crystal, space group, method, result
AmWO4, "C2/c, #15", r2SCAN+U, shortest W–O bond length 1.86 Å; shortest Am–O bond length 2.38 Å
TaNb6Sn, "Pm-3, #200", r2SCAN, Ta 5d partial density of states at the Fermi level per eV per Ta atom 0.65; Nb 4d partial density of states at the Fermi level per eV per Nb atom 0.88; Sn 5s partial density of states at the Fermi level per eV per Sn atom 0.016; Sn 5p partial density of states at the Fermi level per eV per Sn atom 0.067
Zr3TiC2Se2, "P3m1, #156", r2SCAN, unscreened free-electron (Drude) plasma energy 2.70 eV; smallest eigenvalue of the unscreened plasma frequency tensor 2.03 eV; lowest-energy plasmon 20.23 eV; −ε_1/ε_2 at 633 nm 0.02; opaque-surface solar absorptance α_sol 49 %; luminous transmittance of a 10 nm thick film 43 %
MgMnO4, C2221, r2SCAN+U, net magnetic moment μ 0.17 μB/atom
Cu2At3, "Imm2, #44", r2SCAN+rVV10, bulk resistivity times mean free path along the axis where the product is largest 26.9 ×10⁻¹⁶ Ω m²
YI2Cl, "C2/m, #12", r2SCAN+rVV10, formation energy per atom -1.96 eV per atom
Ag8SeS2, "C2/m, #12", r2SCAN, bulk resistivity times mean free path along the axis where the product is largest 109 ×10⁻¹⁶ Ω m²
SrNi5Si2, "Immm, #71", r2SCAN, modulus of elasticity in shear 64.5 GPa; elastic modulus 163 GPa; Poisson's ratio σ 0.26; mass density 6.49 g/cc; bulk modulus (K) 112 GPa; universal elastic anisotropy (A_U) 0.48
Pb3TcO6, "Cmc2_1, #36", r2SCAN+rVV10, theoretical minimum direct band gap 0.28 eV; theoretical band gap including spin-orbit coupling 0.24 eV
ScMg3Ir8, "P3m1, #156", r2SCAN, density of electronic states at ε_F 0.57 per eV per atom
C16H12BClN2, "P2_1, #4", r2SCAN+rVV10 shifted to the HSE06 gap, theoretical absorption onset relative to the band gap 0.40 eV; energy at which direct absorption first reaches 10 per micrometre 3.20 eV; α_direct at λ = 589 nm 0.00 per μm; photovoltaic efficiency limit of a 0.5 μm film from direct optical transitions 5.4 %
Ce2Ge3O9, P-1, r2SCAN+U shifted to the HSE06 gap, n_∞ 1.90; high-frequency dielectric constant 3.60; refractive index at 589 nm 1.92; zero-frequency electronic birefringence Δn(0) 0.048; birefringence Δn at 589 nm 0.049; ν_d 48